Simulation summary

| Formula | Space group | System | Functional | Computed band gap [eV] |
|---|---|---|---|---|
| ZnLaAsN | R3m | - | HSE06 hybrid DFT | 0.00 |
| AlGa3PN3 | Pm | - | M06-SX | 0.68 |
| ZrTi2Sr3O9 | P-3m1 | (0001) biaxial strain, ε = -1.2% | HSE03 | 3.45 |
| MoS3 | P4/ncc | - | rev-vdW-DF2 | 0.84 |